{"compound": "Sn2FeTaO6", "space_group": "Fm-3m", "method": "GGA-PBEsol", "remark": "not the ground state", "density of states within about 0.2 eV of the Fermi level [states/eV per atom]": 0.158, "spin polarisation near the Fermi level [%]": 3.39, "largest spin moment on one atom [μB]": 3.946}
{"compound": "Pt3TeSSe4", "space_group": "Cm, monoclinic", "system": "pressurized to 3 GPa", "method": "r2SCAN meta-GGA", "density of states within about 0.2 eV of the Fermi level [states/eV per atom]": 0.180}
{"compound": "Li2HgGa2As", "space_group": "P3m1, trigonal", "method": "GGA-PBEsol", "density of states within about 0.2 eV of the Fermi level [states/eV per atom]": 0.188}
{"compound": "Hf2Zr2C3N", "space_group": "R3m, rhombohedral", "system": "ε_[0001] = -0.75%, uniaxial", "method": "DFT-LDA", "density of states within about 0.2 eV of the Fermi level [states/eV per atom]": 0.154}
{"compound": "zinc-blende SnGe", "method": "optB88-vdW", "density of states within about 0.2 eV of the Fermi level [states/eV per atom]": 0.067}
{"compound": "Si5C3", "space_group": "Cm, monoclinic", "method": "rev-vdW-DF2", "density of states within about 0.2 eV of the Fermi level [states/eV per atom]": 0.107}
{"compound": "B2 MgAu", "system": "pressurized to 10 GPa", "method": "r²SCAN+D3(BJ)", "density of states within about 0.2 eV of the Fermi level [states/eV per atom]": 0.250, "mean Fermi velocity [10⁵ m/s]": 14.27}
{"compound": "Hf2CoPt2Si4", "space_group": "Imm2, orthorhombic", "method": "GGA-PBE", "density of states within about 0.2 eV of the Fermi level [states/eV per atom]": 0.535}
{"compound": "SnHgSeTe", "space_group": "Pmm2, orthorhombic", "system": "-3% axial strain along [001] at fixed cross-section", "method": "GGA-PBEsol", "density of states within about 0.2 eV of the Fermi level [states/eV per atom]": 0.230, "mean Fermi velocity [10⁵ m/s]": 7.238, "energy relative to the unstrained cell [meV/atom]": 3.852, "uniaxial stress, positive in tension [GPa]": -1.631}
{"compound": "Sn2S2SeTe", "space_group": "P3m1, trigonal", "system": "biaxial ε_∥ = -2%, (0001) plane", "method": "r²SCAN+rVV10", "density of states within about 0.2 eV of the Fermi level [states/eV per atom]": 0.224}
{"compound": "Ti4VCN4", "space_group": "R3m, rhombohedral", "system": "ε_[0001] = -0.5%, uniaxial", "method": "r2SCAN meta-GGA", "density of states within about 0.2 eV of the Fermi level [states/eV per atom]": 0.451}
{"compound": "rock-salt SiC", "space_group": "Fm-3m", "method": "r2SCAN meta-GGA", "density of states within about 0.2 eV of the Fermi level [states/eV per atom]": 0.098, "energy relative to the P63mc structure [meV/atom]": 834.2}
{"compound": "RuCoPtSi6", "space_group": "P3m1", "system": "+1.5% shear strain between [1-100] and [0001]", "method": "GGA-PBEsol", "density of states within about 0.2 eV of the Fermi level [states/eV per atom]": 0.379, "energy relative to the unstrained cell [meV/atom]": 2.162, "shear stress [GPa]": 0.649}
{"compound": "Lu3Sc5Se", "space_group": "P-62m, hexagonal", "method": "revPBE", "density of states within about 0.2 eV of the Fermi level [states/eV per atom]": 1.210}
{"compound": "WMoN", "space_group": "I-4m2, tetragonal", "method": "GGA-PBEsol", "density of states within about 0.2 eV of the Fermi level [states/eV per atom]": 0.646}
{"compound": "Fe2ZrSi2", "space_group": "I4/mmm, tetragonal", "method": "rev-vdW-DF2", "density of states within about 0.2 eV of the Fermi level [states/eV per atom]": 0.739}
{"compound": "TiVGe2", "space_group": "Pmmm, orthorhombic", "system": "pressurized to 1.5 GPa", "method": "GGA-PBEsol", "density of states within about 0.2 eV of the Fermi level [states/eV per atom]": 0.709}
{"compound": "HfNiGe2", "space_group": "Pmc21", "system": "+1% biaxial strain in the (001) plane", "method": "GGA-PBE", "density of states within about 0.2 eV of the Fermi level [states/eV per atom]": 0.559, "energy relative to the unstrained cell [meV/atom]": 1.679, "mean in-plane stress, positive in tension [GPa]": 1.546}
{"compound": "Ba2RuNbO6", "space_group": "P4/mmm, tetragonal", "system": "ε_[110] = +2%, uniaxial", "method": "DFT-LDA", "density of states within about 0.2 eV of the Fermi level [states/eV per atom]": 0.429, "spin polarisation near the Fermi level [%]": -5.16, "largest spin moment on one atom [μB]": 0.361}
{"compound": "TiSi", "space_group": "Cmmm, orthorhombic", "system": "biaxial ε_∥ = +1.5%, (001) plane", "method": "GGA-PBEsol", "density of states within about 0.2 eV of the Fermi level [states/eV per atom]": 0.565, "energy relative to the unstrained cell [meV/atom]": 4.441, "mean in-plane stress, positive in tension [GPa]": 3.015}
{"compound": "PdNiSi2", "space_group": "Pmn21, orthorhombic", "system": "ε_[001] = -1%, uniaxial", "method": "GGA-PBEsol", "density of states within about 0.2 eV of the Fermi level [states/eV per atom]": 0.278, "energy relative to the unstrained cell [meV/atom]": 0.465, "uniaxial stress, positive in tension [GPa]": -1.178}
{"compound": "TaMoSe2Te2", "space_group": "P-6m2", "system": "+2.4% biaxial strain in the (0001) plane", "method": "rev-vdW-DF2", "density of states within about 0.2 eV of the Fermi level [states/eV per atom]": 0.640, "energy relative to the unstrained cell [meV/atom]": 8.417, "mean in-plane stress, positive in tension [GPa]": 2.940}
{"compound": "ThCr2Si2-type BaRu2As2", "space_group": "I4/mmm, tetragonal", "system": "biaxial ε_∥ = -0.75%, (001) plane", "method": "GGA-PBEsol", "density of states within about 0.2 eV of the Fermi level [states/eV per atom]": 0.382}
{"compound": "hexagonal Ni2In", "method": "LAK", "remark": "doubtful: the average over energy may be far from the value at the Fermi level itself, and can even change the other way", "density of states within about 0.2 eV of the Fermi level [states/eV per atom]": 0.685}
{"compound": "NbMoSe3Te", "space_group": "P3m1", "method": "PBE+D3(BJ)", "density of states within about 0.2 eV of the Fermi level [states/eV per atom]": 0.682}
{"compound": "NbWSe3Te", "space_group": "P3m1, trigonal", "system": "biaxial ε_∥ = +1.5%, (0001) plane", "method": "DFT-LDA", "density of states within about 0.2 eV of the Fermi level [states/eV per atom]": 0.590}
{"compound": "Li2F", "space_group": "P-3m1, trigonal", "method": "r2SCAN meta-GGA", "density of states within about 0.2 eV of the Fermi level [states/eV per atom]": 0.121, "shear modulus (Hill average) [GPa]": 16.59, "Young's modulus (Hill average) [GPa]": 42.81, "elastic constant C11 [GPa]": 83.97, "elastic constant C12 [GPa]": 22.04, "elastic constant C13 [GPa]": -2.07}
{"compound": "W4Cr", "space_group": "R-3m, rhombohedral", "system": "under biaxial strain of -3% in the (11-20) plane, other dimensions fixed", "method": "GGA-PBE", "density of states within about 0.2 eV of the Fermi level [states/eV per atom]": 0.536, "energy relative to the unstrained cell [meV/atom]": 63.89, "mean in-plane stress, positive in tension [GPa]": -23.58}
{"compound": "Sc2PCl3", "space_group": "P4/mmm", "system": "on the lattice of Sc2PBr3", "method": "GGA-PBE", "density of states within about 0.2 eV of the Fermi level [states/eV per atom]": 0.376, "shear modulus (Hill average) [GPa]": 27.96, "Young's modulus (Hill average) [GPa]": 66.70, "elastic constant C11 [GPa]": 91.34, "elastic constant C12 [GPa]": 20.64, "elastic constant C13 [GPa]": 1.23}
{"compound": "YHfCoNi", "space_group": "Pmc21, orthorhombic", "system": "ε_[100] = +1.6%, uniaxial", "method": "SCAN", "density of states within about 0.2 eV of the Fermi level [states/eV per atom]": 0.709}
{"compound": "TaNbRu5Pt", "space_group": "Pmm2, orthorhombic", "system": "biaxial ε_∥ = -3%, (001) plane", "method": "GGA-PBEsol", "density of states within about 0.2 eV of the Fermi level [states/eV per atom]": 0.992, "energy relative to the unstrained cell [meV/atom]": 37.40, "mean in-plane stress, positive in tension [GPa]": -13.51}
{"compound": "ZrTi4N5", "space_group": "Immm, orthorhombic", "system": "pressurized to 3 GPa", "method": "AM05", "density of states within about 0.2 eV of the Fermi level [states/eV per atom]": 0.384}